TiNi4Au in F-43m by DFT-LDA => ΔEf -0.37 eV/atom
KBe2BO3F2 in R32, -2.25% biaxial strain in the (10-10) plane, other dimensions held by r2SCAN meta-GGA => lowest optical-branch frequency at the BZ center (negative for an imaginary mode) 69.87 cm⁻¹, average ε∞ 2.181, polarization-averaged long-wavelength refractive index 1.477 [observed: unstrained KBe2BO3F2 (R32): refractive index = 1.41 (at 400 nm, along c)]
ordered ZnS0.4Te0.6 in #44 by r2SCAN meta-GGA => lowest optical-branch frequency at the BZ center (negative for an imaginary mode) 47.45 cm⁻¹, directionally averaged lattice thermal conductivity κL at 300 K 8.429 W/(m·K), orientation-averaged phonon thermal conductivity at 300 K for isotopically pure material 8.683 W/(m·K)
MgCd3O4 in P-43m by DFT (PBEsol) (remark: without LO-TO splitting) => highest Γ-point phonon frequency 490 cm⁻¹
Ir6Zn3ZrAl2 in #71, biaxially strained by +1.5% in the (100) plane by r2SCAN meta-GGA => near-Fermi-level density of states (DOS, window half-width ≈ 0.4 eV) 0.224 states/eV per atom, total energy per atom referenced to zero strain 7.938 meV/atom, mean biaxial stress (tension positive) 5.739 GPa
Sr2Cu2SiGe in P-6m2 by SevenNet-0 (machine-learned potential) => elastic constant C44 17.65 GPa, Poisson's ratio νH in the Hill approximation 0.351, polycrystalline longitudinal elastic wave velocity vl 3.899 km s⁻¹, transverse acoustic velocity vT in polycrystalline form 1.866 km s⁻¹, Debye temperature (elastic) 218.8 K
ordered Mg0.5Zn0.5Te in #160, (0001) biaxial strain, ε∥ = +1.5%, ε⊥ = 0 by HSE06 hybrid DFT => theoretical lowest direct band-gap energy E_dir 2.126 eV
Rb2HOBr in P21/m by HSE06 hybrid DFT => cell volume per atom 27.2 A^3/atom
ZrPbO4 in I41md by evGW0@r2SCAN => theoretical energy gap 1.86 eV
NaLiSe in #129 by PET-OMat-S+D3(BJ) (machine-learned potential) => lowest optical-branch frequency at the BZ center (negative for an imaginary mode) 103.6 cm⁻¹
Ti4AgZn in #123 by DFT-LDA => near-Fermi-level density of states (DOS, window half-width ≈ 0.2 eV) 0.813 states/eV per atom
Zr6AuAg in #200 by EAM (force field) => lowest optical-branch frequency at the BZ center (negative for an imaginary mode) 49.86 cm⁻¹